Calculated properties

Crystal  Symmetry  Functional  Compression modulus [GPa]
SrYScTe4  P2/m  GAM  28
Ti4C2AsSe  P-6m2  DFT-PBEsol  181